formula; symmetry; case; method; remark; result
indium aluminum nitride InAl5N6; Cm, #8; -; r²SCAN; -; cell volume per atom 11.2 A^3/atom
CsKBrI; Pmm2, #25; neutral point defect V_Br, biaxially strained by +1% in the (100) plane (ordered-cell indices), supercell of 32 atoms; HSE06; doubtful; total magnetization of the cell 1 Bohr magnetons
niobium tin selenide NbSn2Se6; C2/m, #12; free-standing 2D crystal, 2L; PBE+D3(BJ); -; "average nearest-neighbor distance 2.635 Å; thickness between the outermost atoms 9.566 Å; mean interlayer distance 5.991 Å"
intermetallic Fe3Al; -; (110)-oriented film, thickness ~8 Å, Ru replacing the outermost Fe atoms; PBEsol; -; magnetization M 0.92 Bohr magnetons per atom